DFT results

- TmZrSb (space group I4/mmm): r²SCAN elastic constant C<sub>11</sub> 118 GPa, elastic constant C<sub>12</sub> 69.9 GPa, elastic constant C<sub>13</sub> 51.8 GPa, elastic constant C<sub>33</sub> 170 GPa, elastic constant C<sub>44</sub> 43.4 GPa, elastic constant C<sub>66</sub> 64.0 GPa
- HfTi4S8 (space group R-3m): r²SCAN N(E<sub>F</sub>) with SOC 0.52 per eV per atom, E<sub>coh</sub> (SOC) 5.34 eV atom⁻¹
- Y4Ru3Ag (space group P4/mmm): r²SCAN ε<sub>2</sub> at 3 eV excluding the intraband (Drude) term 11, ε<sub>2</sub> at 5 eV excluding the intraband (Drude) term 8.7
- lithium copper neptunium selenide Li<sub>2</sub>CuNpSe<sub>4</sub> (space group P2/m): r²SCAN saturation magnetic polarisation J<sub>s</sub> 0.14 T, spin polarization at the Fermi level 61 %